{"formula": "MgB2 on β-Ga2O3(100)", "xc": "r²SCAN with HSE06 band edges", "remark": "this method failed its lab check", "n-type Schottky barrier height [eV]": 0.17, "p-type Schottky barrier height [eV]": 4.02}
{"formula": "HfRh3 on AlGaAs2(001)", "xc": "r²SCAN with HSE06 band edges", "remark": "this method failed its lab check", "n-type Schottky barrier height [eV]": 0.80, "p-type Schottky barrier height [eV]": 0.94}
{"formula": "NbMnGe on GaN(0001)", "xc": "r²SCAN with HSE06 band edges", "remark": "this method failed its lab check", "n-type Schottky barrier height [eV]": 0.99, "p-type Schottky barrier height [eV]": 2.16}
{"formula": "a-Ga0.9Ba0.1O1.45/4H-SiC heterojunction", "xc": "r²SCAN with hybrid band edges", "remark": "a learned potential made the glass; this method failed a lab check: barrier for electrons", "electron tunneling barrier [eV]": -0.601}
{"formula": "Fm-3m NiSi2(111) on P63mc BeO(11-20)", "xc": "r²SCAN+rVV10 with HSE06 band edges", "remark": "this method failed a lab check: a barrier's change between two metals on one substrate", "n-type Schottky barrier height [eV]": 4.66, "p-type Schottky barrier height [eV]": 4.94}
{"formula": "Er2Pt on InGaAs2(001)", "xc": "r²SCAN with HSE06 band edges", "remark": "this method failed its lab check; 4f levels left out", "n-type Schottky barrier height [eV]": -0.32, "p-type Schottky barrier height [eV]": 0.83}
{"formula": "W on Ge(111)", "xc": "r²SCAN with HSE06 band edges", "n-type Schottky barrier height [eV]": 0.58, "p-type Schottky barrier height [eV]": 0.08, "lab value": "W on Ge: Schottky barrier for electrons = 0.48 eV (300 K, n-type; average where reported values spread)"}
{"formula": "hexagonal Pd2Si(10-10)/rhombohedral BaNiF6(11-20)", "xc": "r²SCAN+rVV10 with HSE06 band edges", "remark": "this method failed a lab check: a barrier's change between two metals on one substrate", "n-type Schottky barrier height [eV]": 0.54, "p-type Schottky barrier height [eV]": 3.44}
{"formula": "Sn in place of Ge or Si at the interface of C49-TiSi2(010) on Si0.5Ge0.5(001)", "case": "1.62×10¹⁴ per cm²", "xc": "r2SCAN", "remark": "an idealized interface; this method failed its lab check", "n-type SBH [eV]": 0.46, "p-type Schottky barrier height [eV]": 0.13}
{"formula": "Pt(111)/Sr-ended SrZrO3(010) interface", "xc": "r²SCAN+rVV10 with HSE06 band edges", "n-type Schottky barrier height [eV]": 2.64}
{"formula": "WS2 monolayer/MoSi2(110) interface", "xc": "r²SCAN+rVV10 with HSE06 band edges", "remark": "this method failed a lab check: a barrier's change between two contacts, against spectra", "n-type Schottky barrier height [eV]": 0.434, "p-type Schottky barrier height [eV]": 1.632}
{"formula": "Zr3Cu4Si2 on GaN(000-1)", "xc": "r²SCAN with HSE06 band edges", "remark": "this method failed its lab check", "n-type Schottky barrier height [eV]": 1.78, "p-type Schottky barrier height [eV]": 1.38}
{"formula": "Sn occupying the Si site at the junction of C49 TiSi2(131) with Si(111)", "case": "sheet concentration of 1.3×10¹⁴ atoms/cm²", "xc": "r2SCAN", "remark": "a nearly equal site gives another shift; an idealized interface; this method failed its lab check", "n-type SBH [eV]": 0.52, "p-type Schottky barrier height [eV]": 0.26}
{"formula": "Ni(001) on HfO2(100) (polar orthorhombic hafnia structure)", "xc": "r²SCAN+rVV10 with HSE06 band edges", "n-type Schottky barrier height [eV]": 2.07, "lab value": "Ni on HfO2: Schottky barrier for electrons = 3.4 eV (ALD film on (100) Si, internal photoemission)"}
{"formula": "HfGa3 on 4H-SiC(0001)", "xc": "r²SCAN with HSE06 band edges", "remark": "this method failed its lab check", "n-type Schottky barrier height [eV]": 1.30, "p-type Schottky barrier height [eV]": 1.83}
{"formula": "C dopant on the interfacial As site of the TiN(001)/In0.5Ga0.5As(001) contact", "case": "sheet concentration of 1.44×10¹⁴ atoms/cm²", "xc": "HSE06", "remark": "the Fermi level reaches a band edge; an idealized interface; the same calculation in r2SCAN failed its lab check on Si and Ge", "n-type SBH [eV]": 0.58, "p-type Schottky barrier height [eV]": 0.05}